Calculated properties

Task: estimate the PBE0-D3(BJ) on a saddle from the learned potential OrbMol-v2 result for the reaction of WH₂F₄ with H₂ to form WH₃F₃ and HF in the gas phase (remark: not checked against measurements; DFT didn't confirm this saddle).
Answer: electronic energy of the singlet transition state relative to the separated reactants 86.4 kJ mol⁻¹

Task: estimate the r2SCAN-D4 on a saddle from the learned potential OrbMol-v2 result for gas-phase ligand exchange between MoH₂Cl₃ and SiH₄ to form MoH₃Cl₂ and SiH₃Cl (remark: not checked against measurements; DFT didn't confirm this saddle).
Answer: saddle-point electronic energy relative to the reactant asymptote on the doublet potential energy surface 48.4 kJ mol⁻¹

Task: estimate the r2SCAN-D4 on a saddle from the learned potential OrbMol-v2 result for the insertion channel of the gas-phase SiCl₂ + RuOF₄ reaction leading to RuO(SiCl₂F)F₃ (remark: not checked against measurements; DFT didn't confirm this saddle).
Answer: electronic energy of the singlet transition state relative to the separated reactants -11.7 kJ mol⁻¹

Task: estimate the ωB97M-V on a saddle from the learned potential OrbMol-v2 result for the reaction of RuH₂(O)F₂ with H₂ to form RuH₃(O)F and HF in the gas phase (remark: not checked against measurements; DFT didn't confirm this saddle; a species has a lower, rearranged form).
Answer: electronic energy of the singlet transition state relative to the separated reactants 116.2 kJ mol⁻¹